First-principles data

(101) surface of α-cristobalite SiO2 with 4.9 Q³ silanols/nm², band of the Al-C stretch of CH3 bonded to Al (mixed with the antisymmetric Al-O stretch of O bonded to two Al and C; one mode per cell) at the reacting site after the step O-SiMe3* + [AlMe2(OiPr)]2 → O-Al2Me3(OiPr)2* + SiMe4 (earlier: SiMe3(NMe2) binds at O-H and loses NMe2 as HNMe2), cell area 1.6 nm² by rev-vdW-DF2 (remark: such values missed their lab check in r2SCAN+rVV10; the product may have lower forms; less sure, as it couples to atoms that were held) -> harmonic normal-mode frequency 688 cm-1